* the aqueous oxidation of the Ge-Ge bond of GeH2(GeH3)-GeH3 (a cluster model of germanium) by H2O2, 3 further explicit waters, etchant at 1 mol/L, one-step oxidation: B3LYP-D4/C-PCM (remark: this method missed its lab check; ωB97M-V's barriers for Ge and SiGe are far above those from measured etch rates) Gibbs free energy increase at 25 °C between the two points that define the ωB97M-V barrier 168.5 kJ mol⁻¹
* hydroxylated (-111) surface of monoclinic HfO2 with 2.3 terminal and 2.3 bridging OH groups per nm², surface Hf atom (bonded to H and 6 O; 1.6 Å below the adsorbate-free surface's top heavy atom; one of 2 alike) beside the adsorbed product of the step O-H* + SiH3(NSi2H6) → O-SiH3* + disilazane, adsorption density 0.76 nm⁻²: PBEsol ΔSCF on r2SCAN+rVV10 geometries (remark: its lab check passed, but had no case like this; the product may have lower forms; less sure for a transition metal in a compound) XPS chemical shift of Hf 4f7/2 from the substrate component -0.06 eV
* CCHCHCCHC* → CCHCHC* + CHC* on CO/Rh(111) (CO precoverage = 4.0 nm⁻²), 1.01 nm² surface supercell: RPBE//rev-vdW-DF2 activation barrier relative to the adsorbed reactant 1.44 eV, reverse Ea relative to isolated adsorbed products 1.12 eV, transition-state energy relative to that on the clean surface, both referenced to the gas phase 0.13 eV
* InP in F-43m, recoiling P atom, bonded to 4 In, 144-atom cell at 0 K, kicked along [-0.08 -1 -0.75], 33° from pointing at a bonded neighbour, on a line that passes 0.7 Å from the P atom 4.1 Å ahead, one trajectory after a recoil of 15.7 eV: PBEsol on r2SCAN geometries (remark: not checked against measurements) max. PE over trajectory frames (perfect lattice taken as zero) 11.34 eV
* silylation channel of the gas-phase BBr3 + Si2H6 reaction leading to BBr2SiH3 + SiH3Br: ωB97X-D3(BJ) reaction entropy change ΔS at 298 K and a pressure of 1 bar 19.0 J/(mol K)
* gas-phase addition Mo((CH3)3CN)2(N(CH3)2)2 + SiH4 → MoH(SiH3NC(CH3)3)((CH3)3CN)(N(CH3)2)2: PBE0-D3(BJ)//ωB97X-D3(BJ) (remark: not checked against measurements) enthalpy of reaction at 298 K -5.9 kJ mol⁻¹
* N_O near the a-Al2O3/a-In3GaZn2O8 interface, z = 0.2 Å into a-Al2O3 (z = 0 at interface 1), bonding neighbors: 3 Al: HISS (remark: one site in one model; shallow levels aren't counted) lowest-formation-energy charge state with the Fermi level at the valence band edge of amorphous In3GaZn2O8 2 e, q(EF = E_CBM), a-In3GaZn2O8 -1 e
* reaction MoH2Cp2* → MoHCp2* + H* on Si-terminated tetragonal MoSi2(112) precovered with 6.1 Cl per nm², 1.65 nm² surface supercell: harmonic transition-state theory on rev-vdW-DF2 (remark: this method missed its lab check on clean surfaces' barriers; the surface itself rearranges; the layer rearranges into a higher form than its reference, and a lower one may exist; the search may have missed a lower arrangement of the layer; may include a further rebuilding of the surface; getting through the layer probably has a higher barrier; may be too fast, as any rise to the separated fragments isn't counted) log10 of the reactive uptake coefficient at 300 °C, excluding site blocking by the layer -1.4